Calculated properties

crystal, symmetry, system, functional, remark, result
C, "Fd-3m, cubic", "V_C–B_C pair, charge +1, atom: C with 3 C at 1.53 to 1.56 Å and 1 B at 1.54 Å, 1.5 Å from the defect", r2SCAN ΔSCF, such values missed their lab check, "C 1s core-electron binding energy shift (ΔCEBE) relative to the pristine lattice -0.39 eV; C 1s BE shift due to initial-state effects, relative to the perfect lattice -0.40 eV; final-state contribution to the C 1s core-level shift relative to the perfect crystal 0.01 eV"
bare tungsten(110), -, "HfCl4 adsorbed on a full inhibitor layer of trimethylamine (bound by NMe3 → C3H8N* + ½ H2; 3.4 per nm²), less one molecule per cell,, 1.48 nm² cell", transition-state theory on optB88-vdW//r2SCAN+rVV10, not checked against measurements; with estimated vibrations, "Arrhenius activation energy E_a,des for desorption of the intact molecule, T = 250 °C 0.55 eV; base-10 logarithm of the rate constant for desorption of the intact molecule in s⁻¹ at 150 °C 9.9; base-10 logarithm of the rate constant for desorption of the intact molecule in s⁻¹ at 250 °C 11.2; base-10 logarithm of the rate constant for desorption of the intact molecule in s⁻¹ at 350 °C 12.0"
layered hexagonal (held flat) ZnO with Sr on 25% of the cation sites, -, "stress-free, one quasi-random Zn36Sr12O48 cell", r2SCAN+rVV10, -, mean net Bader charge of Zn 1.27 e; mean net Bader charge of Sr 1.54 e; mean net Bader charge of O -1.34 e
2H-WSe2, "P6_3/mmc, hexagonal", "H_i, 2H polytype, at the measured lattice, charge +1, D3h symmetry, local vibrational mode: the 2nd highest of 2", RPBE, -, harmonic frequency ω 723 cm-1